Computed values

r²SCAN+U gives CuNi$_3$O$_4$ (I4/mmm) an enthalpy of formation of -1.07 eV per atom.

r2SCAN predicts that CrTiNb$_8$O$_7$ (P4/mmm) has an enthalpy of formation of -1.80 eV per atom.

r²SCAN+rVV10 gives lanthanum disulfide (LaS$_2$) (P4/nmm) (no spin) an enthalpy of formation of -2.08 eV per atom. In experiments on LaS2 (phase not stated), the formation enthalpy is -148.3 kcal/mol (298 K).

r²SCAN+rVV10 predicts that GaSnTaS5 (P-1) has an enthalpy of formation of -0.83 eV per atom.

r2SCAN predicts that CaSiO$_2$ (P2$_1$/m) has an enthalpy of formation of -2.75 eV per atom.

r2SCAN predicts that Na$_4$NbO$_5$ (P-1) has an enthalpy of formation of -2.13 eV per atom.

r²SCAN+rVV10 gives LaYSiS$_5$ (P2$_1$/c) an enthalpy of formation of -1.82 eV per atom.

r2SCAN gives RbAg2F4 (Fddd) an enthalpy of formation of -1.74 eV per atom.

r2SCAN gives Nb$_8$C (P-3m1) an enthalpy of formation of 0.02 eV per atom.

r²SCAN+rVV10 gives Lu$_2$In$_3$P$_5$ (P3m1) an enthalpy of formation of -0.89 eV per atom.

r2SCAN gives Zr$_3$CoZn (P4/mmm) an enthalpy of formation of -0.23 eV per atom.

r²SCAN+rVV10 predicts that Ni4AlPSe4 (P-3m1) has an enthalpy of formation of -0.55 eV per atom.

r²SCAN+U gives Zn$_3$VO$_5$ (P2$_1$) an enthalpy of formation of -1.90 eV per atom.

r2SCAN gives Ca$_5$Zr$_3$Ge$_6$SiTeO$_{28}$ (Pm) an enthalpy of formation of -2.64 eV per atom.

r²SCAN+rVV10 gives Sn$_3$SiO$_5$ (C2) an enthalpy of formation of -1.95 eV per atom.

r²SCAN+rVV10 gives ScIr$_2$O$_7$ (P2$_1$/c) (no spin) an enthalpy of formation of -1.47 eV per atom.